Calculated properties

C in place of one Rh atom 0.7 Å below the stepped Rh(211) surface, C relaxes off the site
functional: rev-vdW-DF2
remark: this method missed its lab check on pure metals; metastable, as a structure with a displaced host atom lies lower
substitution energy (C taken from gaseous CH4 minus 2 H2, Rh returned to solid Rh): 2.43 eV
segregation energy (from the like site 4.5 Å deep, negative if this site is favored): -1.08 eV

NiSi(111) slab with one Ir atom substituted at the Ni site 1.7 Å below its Ni/Si-terminated surface, shortest axis b, longest axis c
functional: rev-vdW-DF2
remark: this method missed its lab check on pure metals
substitution energy (Ir taken from solid Ir, Ni returned to ferromagnetic solid Ni): -0.37 eV
segregation energy (from the like site 4.0 Å deep, negative if this site is favored): -0.11 eV